Q: What does r²SCAN+U give for Ca2CrVO6 (space group P21)?
A: The degree of spin polarisation of a current flowing in the best direction is 0.0 %, the maximal altermagnetic spin-splitting energy is 0.00 eV, the average altermagnetic spin splitting is 0.000 eV and the energy by which the lowest altermagnetic ordering is favored over its best non-AM competitor is -9.2 meV per magnetic atom.

Q: What does PBE+U give for MnLi2F4 (space group C2/m, No. 12) (element: Li)?
A: The avg. E_bind of Li in the lattice is 4.88 eV per atom, the average potential vs. Li metal for complete Li removal is 4.88 V and the (V_filled − V_empty)/V_empty for Li insertion is 15.3 %.

Q: What does r²SCAN+U give for Rh2MnCaO6 (space group P6_3/mcm, No. 193)?
A: The ΔE_f is -1.72 eV per atom.

Task: estimate the r²SCAN result for LiTcO3 (space group R3c) (bands: r2scan).
Answer: energy width W of the d bands nearest the Fermi level 3.12 eV, largest hopping integral in the frontier d bands 0.399 eV and variation in orbital energy among the frontier d orbitals 0.23 eV

Task: estimate the r²SCAN result for Ir3Ti2Zr3 (space group P6_3/mcm, No. 193).
Answer: theoretical electronic band gap 0.00 eV

Task: estimate the r²SCAN result for NiRb2Cl6 (space group Fm-3m, No. 225).
Answer: high-frequency dielectric constant ε_∞ (r2SCAN) 4.18

Q: What does optB86b-vdW give for (H3O)I·H2O (space group P1, No. 1)?
A: The density is 2.37 g/cc.

Task: estimate the r²SCAN result for Heusler GaVRu2.
Answer: modulus of rigidity 131 GPa and elastic modulus 337 GPa

Q: What does r²SCAN+U give for alpha-chromium(IV) fluoride?
A: The density is 3.33 g/cc and the E_hull (compound itself excluded from the hull) is 6 meV/atom.
As measured, CrF4 (amorphous) has a density of 2.89 g/cm³.

Q: What does r²SCAN give for TiNb2MoC4 (space group P3m1)?
A: The density is 7.34 g/cc, the E_hull (compound itself excluded from the hull) is 30 meV/atom, the E_coh is 7.29 eV per atom and the density of states at the Fermi level is 0.20 per eV per atom.

Task: estimate the r²SCAN+U result for VMn18O20 (space group P-42m, No. 111).
Answer: maximum magnetic moment on an individual atom 4.01 μB, net magnetization 0.20 T and energy of the lowest non-ferromagnetic order relative to the ferromagnetic state -147 meV per magnetic atom

Q: What does HSE06 give for HfY2CaO6 (space group R3, No. 146)?
A: The theoretical smallest direct band-gap energy E_g,dir is 6.41 eV and the density is 5.86 g/cc.

Task: estimate the DD-r²SCANH result for Li4H(NH2)3 (space group P1).
Answer: DD-r2SCANH minimum direct gap minus fundamental gap 0.21 eV

Task: estimate the r²SCAN linear response result for Mn2CrOsO6 (space group R3) (transition: Curie).
Answer: θ_CW (linear response) -536 K

Q: What does r²SCAN give for In3Hg5Ba4 (space group Pm, No. 6)?
A: The density is 8.21 g/cc, the E_hull (compound itself excluded from the hull) is 15 meV/atom, the E_coh is 2.07 eV per atom and the density of states at the Fermi level is 0.63 per eV per atom.

Task: estimate the r²SCAN result for InPd2 (space group Pnma, No. 62).
Answer: density 10.98 g/cc, E_hull (compound itself excluded from the hull) -10 meV/atom, E_coh 4.10 eV per atom and density of states at the Fermi level 0.40 per eV per atom